Calculated properties

formula & system & method & remark & result \\
\hline
the reaction CH3CH(CH3)NH* → CH3CH(CH3)N* + H* on Ni/Si-terminated NiSi(010) (axes b < a < c) & - & rev-vdW-DF2 & this method missed its lab check & forward activation barrier from the adsorbed reactant 1.05 eV \\
the reaction Rh(acac)(cod)* → Rh(cyclo[CH2CH2CHCHCH2CHCHCH])(acac)* + H* on Rh(211) & acac: acetylacetonate, cod: 1,5-cyclooctadiene & optB88-vdW//rev-vdW-DF2 & the same calculation in rev-vdW-DF2 missed its lab check & forward activation barrier from the adsorbed reactant 0.51 eV; apparent activation energy relative to the gas-phase reactant -2.95 eV \\
reaction Ir(EtCp)(chd)* → Ir(EtCp)* + chd* on Ir(211) precovered with 5.5 H per nm² & 1.82 nm² cell, chd: 1,3-cyclohexadiene & RPBE//rev-vdW-DF2 & an adsorbate's ring lies on the surface, and has nearly left its metal; DFT didn't follow the whole path; the saddle is mainly another motion than the bond's breaking & forward activation barrier from the adsorbed reactant 1.50 eV \\
the reaction (CH3)3CNH2* → (CH3)3CNH* + H* on Mo(110) precovered with 5.3 I per nm² & 1.12 nm² cell & optB88-vdW//rev-vdW-DF2 & the same calculation in rev-vdW-DF2 missed its lab check on clean surfaces' barriers; the layer rearranges into a higher form than its reference, and a lower one may exist & forward activation barrier from the adsorbed reactant 1.03 eV; change in transition-state energy from the clean surface, with both energies relative to the gas 0.89 eV \\
reaction Al(dmap)(CH3)2* → Al(CH3)2* + dmap* on Al/Cu-terminated θ-CuAl2(101) & dmap: 1-dimethylamino-2-propoxide & optB88-vdW//rev-vdW-DF2 & the same calculation in rev-vdW-DF2 missed its lab check; DFT didn't follow the whole path & forward activation barrier from the adsorbed reactant 0.78 eV; apparent activation energy relative to the gas-phase reactant -0.82 eV \\
adsorbed Co(CH$_{2}$CHCH$_{2}$)(CO)$_{3}$ splitting into adsorbed Co(CH$_{2}$CHCH$_{2}$)(CO)$_{2}$ and adsorbed CO on the Si-terminated (111) facet of CoSi$_{2}$, precovered with 5.4 CH$_{3}$ nm⁻² & slab area 1.49 × 10⁻¹⁴ cm² per cell & RPBE//rev-vdW-DF2 & the surface itself rearranges; only an estimate, as no saddle converged; the reactant is unbound in this method, so this means little & forward activation barrier from the adsorbed reactant 1.25 eV \\
HCOOH* → COOH* + H* on Ru(0001) at a DMPD precoverage of 1.3 nm⁻² & 1.59 nm² cell, dmpd: 2,4-dimethylpentadienyl & r2SCAN+rVV10//rev-vdW-DF2 & the same calculation in rev-vdW-DF2 missed its lab check on clean surfaces' barriers; the saddle has no imaginary mode on a rigid slab & forward activation barrier from the adsorbed reactant 0.16 eV; activation energy of the reverse reaction from the separately adsorbed products 1.14 eV \\
surface step Mo(CO)6* → Mo(CO)5* + CO* on Si-terminated tetragonal MoSi2(112) with a preadsorbed Cl coverage of 6.1 nm⁻² & slab cell with a surface area of 1.65 nm² & RPBE//rev-vdW-DF2 & the surface itself rearranges; the search may have missed a lower arrangement of the layer; may include a further rebuilding of the surface; the reactant is unbound in this method, so this means little & forward activation barrier from the adsorbed reactant 1.68 eV \\